[r2SCAN+rVV10] low-cristobalite SiO2(101) (single-silanol coverage: 4.9 nm⁻²), band of the N-C stretch of CH3 bonded to N (one mode per cell) at the reacting site after the step O-HfCl3* + MeNH2 → O-HfCl2(NHMe)* + HCl (earlier: HfCl4 binds at O-H and loses Cl as HCl), cell area 1.6 nm² (remark: such values missed their lab check in r2SCAN+rVV10; the product may have lower forms): harmonic normal-mode frequency = 1084 cm-1